r2SCAN+rVV10 gives a-SiC₀.₀₅₃ (density 2.349 g/cm³) (remark: a learned potential made the glass; this method failed its lab check; its conductivities tend to be low) a Allen-Feldman thermal conductivity at 300 K of 0.778 W/(m K) and a thermal diffusivity at 300 K of 0.457 mm²/s.

r2SCAN+rVV10 gives a-Nb–Ti–Si–O (14.5 at.% Nb, 14.5 at.% Ti, 1.9 at.% Si and 69.1 at.% O) (remark: a learned potential made the glass; this method failed its lab check; its conductivities tend to be low) a Allen-Feldman thermal conductivity at 300 K of 0.926 W/(m K) and a thermal diffusivity at 300 K of 0.400 mm²/s.